DFT results

## β-Ga2O3 (C2/m), Li on Ga's site, charge -2, on the Ga site with 6 O at 1.94 to 2.07 Å, atom: O with 2 Ga at 1.79 to 1.87 Å and 1 Li at 2.03 Å, 2.0 Å from the defect
HSE06 ΔSCF on r²SCAN geometries results
remark: such values missed their lab check
ΔEB(O 1s) relative to the same site in the perfect lattice: -1.67 eV
O 1s BE shift referenced to the mean over O sites in the pristine host: -1.90 eV

## melt-quenched amorphous InGaZnO4 (quench rate 270 K/ps), O atom (neighbours Ga at 1.84 Å (which has 4 O), Zn at 2.02 Å (4 O), In at 2.03 Å (4 O); 3.01 Å from the defect) at an O vacancy (charge 0; the missing O was bonded to 1 In and 2 Zn; nearest metals Zn at 1.7 Å, Zn at 1.7 Å, In at 2.5 Å, Ga at 3.6 Å and Zn at 3.6 Å)
HSE06 ΔSCF on r²SCAN geometries results
remark: not checked against measurements; a learned potential made the glass
O 1s chemical shift in binding energy, referenced to the average of all O sites in the defect-free film: 0.15 eV

## bare wurtzite ZnO(10-10), O atom (in ClMoO2; bonded to Mo) of the adsorbed product of the step MoO2Cl2 → MoO2Cl* + Cl*, coverage 0.75 per nm²
PBEsol ΔSCF on r²SCAN+rVV10 geometries results
remark: not checked against measurements; the product may have lower forms; less sure, as electrons probably drifted into a level that the hole pulls down
ΔEB(O 1s) relative to Mo-bonded O in MoO2Cl2 gas: -1.98 eV

## amorphous In-Ga-Zn oxide (In:Ga:Zn = 1:2:1), O atom (neighbours Ga at 1.85 Å (which has 4 O), Ga at 1.86 Å (4 O), Ga at 1.88 Å (5 O); 2.97 Å from the defect) at an O vacancy holding one H (charge +1; as H on metal; the missing O was bonded to 3 Ga; nearest metals Ga at 1.9 Å, Ga at 2.3 Å, Ga at 2.3 Å, Zn at 2.5 Å and Ga at 3.4 Å)
HSE06 ΔSCF on r²SCAN geometries results
remark: not checked against measurements; a learned potential made the glass; without the cell's charged background, about 0.2 eV higher per unit of positive charge
O 1s chemical shift in binding energy, referenced to the average of all O sites in the defect-free film: 0.37 eV

## TiN(001)/monoclinic HfO2(010)/TiN(001) capacitor, O atom (bonded to 2 Hf at 1.99 to 2.01 Å and 1 Ti at 2.36 Å; 2.0 Å from the defect's centre; 2.3 Å into the monoclinic HfO2(010) from the electrode's outer plane) at an O vacancy (4.2 Å into the monoclinic HfO2(010) from the electrode's outer plane) in a stack
PBEsol ΔSCF on r²SCAN geometries results
remark: atoms' shifts narrowly missed their lab check; one small model of the interface; the stack has a lower, rebuilt form; atoms move off their sites
O 1s chemical shift relative to the same atom in the absence of the defect: 0.19 eV
initial-state term of ΔEB(O 1s) relative to the same atom in the defect-free model: 0.42 eV
O 1s ΔBE, final-state part (with defect minus without, same atom): -0.23 eV

## SiO2/Si0.75Ge0.25(001) system with the in-plane lattice parameter fixed to that of Si, O atom (bonded to 2 Si at 1.65 to 1.66 Å with an angle of 148°; 3.7 Å from the defect's centre; 0.2 Å into the Si0.75Ge0.25 from the interface) at interstitial H (charge -1; 3.4 Å into the Si0.75Ge0.25 from the interface) in a stack
PBEsol ΔSCF on HSE06 geometries results
remark: atoms' shifts narrowly missed their lab check; one small model of the interface; the alloy is an ordered stand-in; includes this model's interface dipole
O 1s core-level shift with respect to the mean binding energy in the interior of a-SiO2 without the defect: -1.50 eV
initial-state O 1s CLS vs. the mean line of the defect-free a-SiO2 interior: -0.08 eV
core-hole screening part of the oxygen 1s XPS peak shift from the mean position inside the defect-free amorphous SiO2 layer: -1.42 eV

## amorphous In-Ga-Zn oxide (In:Ga:Zn = 2:1:3), O atom (neighbours Ga at 1.92 Å (which has 5 O), Zn at 1.98 Å (5 O), Zn at 1.98 Å (4 O), Ga at 2.14 Å (4 O); 2.7 Å from the defect) at an O vacancy (charge 0; the missing O was bonded to 1 In, 1 Ga and 2 Zn; nearest metals Ga at 1.7 Å, In at 1.9 Å, Zn at 2.0 Å, Zn at 2.6 Å and Ga at 2.8 Å)
LAK ΔSCF on r²SCAN geometries results
remark: not checked against measurements; a learned potential made the glass; it may ionize in a larger cell
O 1s chemical shift in binding energy, referenced to the average of all O sites in the defect-free film: -0.21 eV

## a-In–Ga–Zn–O with cation ratio In:Ga:Zn = 10:1:1, O atom (of a hydroxyl; neighbours Ga at 1.89 Å (which has 5 O), In at 2.18 Å (5 O); H at 0.976 Å; 0.98 Å from the defect) at interstitial H (charge -1; as a hydroxyl; nearest metals Zn at 2.3 Å, Ga at 2.4 Å, In at 2.6 Å, In at 2.6 Å and In at 2.9 Å)
HSE06 ΔSCF on r²SCAN geometries results
remark: a learned potential made the glass; it may ionize in a larger cell; metals trap two of the electrons, and in HSE06 such forms are almost never as stable as charge +1; includes a lasting rearrangement of the glass; without the cell's charged background, about 0.2 eV higher per unit of positive charge
O 1s chemical shift in binding energy, referenced to the average of all O sites in the defect-free film: 1.78 eV

## alpha-quartz silicon dioxide (P3221), B_i defect, charge +1, atom: O with 1 B at 1.31 Å and 1 Si at 1.63 Å, part of the defect
PBEsol ΔSCF on r²SCAN geometries results
remark: such values missed their lab check
ΔEB(O 1s) relative to the perfect crystal: 1.48 eV

## amorphous In-Ga-Zn oxide (In:Ga:Zn = 4:2:3), O atom (neighbours Zn at 1.93 Å (which has 4 O), Zn at 1.96 Å (5 O), In at 2.12 Å (5 O), Zn at 2.32 Å (5 O)), defect-free, quenched sample 4
LAK ΔSCF on r²SCAN geometries results
remark: not checked against measurements; a learned potential made the glass
O 1s chemical shift in binding energy, referenced to the average of all O sites in the defect-free film: -0.69 eV

## amorphous In-Ga-Zn oxide (In:Ga:Zn = 1:1:4), O atom (of a hydroxyl; neighbours Zn at 1.98 Å (which has 4 O), In at 2.06 Å (5 O); H at 0.985 Å; 0.99 Å from the defect) at interstitial H (charge +1; as a hydroxyl; nearest metals Zn at 2.3 Å, Ga at 2.5 Å, Zn at 2.5 Å, In at 2.6 Å and Zn at 2.9 Å)
HSE06 ΔSCF on r²SCAN geometries results
remark: a learned potential made the glass; includes a lasting rearrangement of the glass; without the cell's charged background, about 0.2 eV higher per unit of positive charge
O 1s chemical shift in binding energy, referenced to the average of all O sites in the defect-free film: 1.05 eV

## α-aluminium oxide (R-3c), O_i-C_Al, charge -3, atom: O with 1 C at 1.25 Å and 2 Al at 1.93 to 2.02 Å, part of the defect
PBEsol ΔSCF on r²SCAN geometries results
remark: such values missed their lab check
ΔEB(O 1s) relative to the perfect crystal: -0.57 eV

## a-In–Ga–Zn–O with cation ratio In:Ga:Zn = 5:1:3, O atom (of a hydroxyl; neighbours In at 2.24 Å (which has 6 O), In at 2.31 Å (5 O), In at 2.33 Å (6 O); H at 0.982 Å; 0.98 Å from the defect) at interstitial H (charge -1; as a hydroxyl; nearest metals In at 2.4 Å, In at 2.6 Å, In at 2.6 Å, Ga at 2.7 Å and In at 3.0 Å)
LAK ΔSCF on r²SCAN geometries results
remark: a learned potential made the glass; the structure isn't a minimum in HSE06; it may ionize in a larger cell; metals trap two of the electrons, and in HSE06 such forms are almost never as stable as charge +1; without the cell's charged background, about 0.2 eV higher per unit of positive charge
O 1s chemical shift in binding energy, referenced to the average of all O sites in the defect-free film: 1.20 eV

## bare Rh(111) slab, O atom (bonded to 3 Rh of the surface; one of 2 alike) of the adsorbed product of the step O2 → O* + O* (O2 dissociates at its O-O bond), coverage 1.01 × 10¹⁴ cm⁻²
r²SCAN ΔSCF on r²SCAN+rVV10 geometries results
remark: not checked against measurements; the product may have lower forms
O 1s BE shift from O with 2 bonded H neighbors in H2O vapor (WF of the adsorbate-free surface added): -5.00 eV
initial-state contribution to ΔCEBE(O 1s) w.r.t. O bonded to 2 H in an isolated H2O molecule, with the work function φ of the adsorbate-free slab added: 1.77 eV
screening contribution ΔE_scr to the O 1s XPS shift from O with 2 H nearest neighbours in H2O vapour, after adding the surface's pre-adsorption work function: -6.77 eV

## Si0.5Ge0.5(100)-(2×1), with one H on each dimer atom, O atom (in O2; bonded to O, and to Si of the surface; one of 2 alike) of reacted O2 (inserted into a surface Si-Si bond), coverage 0.82 per nm²
HSE06 ΔSCF on r²SCAN+rVV10 geometries results
remark: not checked against measurements; one random arrangement of the alloy; other products may be lower; less sure, as electrons probably drifted into a level that the hole pulls down
O 1s binding energy shift relative to O bonded to 2 H in gas-phase H2O: -3.42 eV

## amorphous SiO2 film on amorphous InGaZnO4, O atom (bonded to 2 Ga at 1.82 to 1.92 Å and 1 In at 2.18 Å; 5.1 Å into the amorphous InGaZnO4 from the interface) in a stack
HSE06 ΔSCF results
remark: atoms' shifts narrowly missed their lab check; one small model of the interface
core-level shift (CLS) of O 1s from its mean binding energy at interior sites of the amorphous InGaZnO4: -0.16 eV